Simulation summary

Calculations on kyanite (Al2SiO5) [P-1] with r2SCAN yield a mass per unit volume of 3.67 g/cm³, an energy above the convex hull of competing phases of -6 meV per atom and a cohesion energy of 6.45 eV per atom. Measurements on it find a density of 3.62 g/cm³ (kyanite, single crystal).
With r2SCAN+rVV10, we obtain for triclinic Pb17BiTi6O36 [No. 1] an atomic volume of 15.7 Å³ per atom.
With r2SCAN+rVV10, we obtain for a monoclinic Na4MgGa2SnO8(10-1) slab [No. 10] a surface energy γ of 0.95 J/m².
With r2SCAN, we obtain for La4Gd12Al16O47 [Pm] a K0 of 194 GPa.